hexagonal AuPbSn(0001) surface [P6_3mc, #186] by r²SCAN+rVV10 → surface energy per unit area 0.42 J m-2
GaP, doped with 10^19.3 cm⁻³ Zn, grown at 1000 °C with anion share 0.48 by VASP (PBEsol with hybrid band edges) → log₁₀(p/cm⁻³) 19.24, acceptor ionization energy 0.0451 eV, chemical-potential supersaturation -0.196 eV